pristine am-InGaZnO₄ surface, surface Zn atom (bonded to 3 O, and to Cl of the adsorbate; 1.7 Å below the adsorbate-free surface's top heavy atom) beside reacted BCl3 (split into BCl2 (on O and Zn) and Cl (on Ga)), coverage = 0.86/nm2 / HSE06 ΔSCF on r2SCAN+rVV10 geometries (remark: its lab check passed, but had no case like this; one small patch, and a learned potential made the glass; its calibration, in a metal, may not carry over; other products may be lower) / Zn 2p3/2 XPS peak position on a binding-energy scale zeroed at the adsorbate-free surface's vacuum level and calibrated with one measured line: 1027.84 eV
hydroxylated wurtzite ZnO(0001), with 5.6 bridging OH per nm², surface Zn atom (bonded to 3 O, and to O of the adsorbate; 1.4 Å below the adsorbate-free surface's top heavy atom; one of 2 alike) beside reacted acetylacetone (enol) (split into C5H7O2 (on Zn) and H (on O)), coverage 0.92 per nm² / HSE06 ΔSCF on r2SCAN+rVV10 geometries (remark: the slab has an unscreened polarization field; the slab's own field lowers the top's lines by roughly 0.2 eV against the substrate's; its calibration, in a metal, may not carry over; other products may be lower) / Zn 2p3/2 XPS peak position on a binding-energy scale zeroed at the adsorbate-free surface's vacuum level and calibrated with one measured line: 1024.28 eV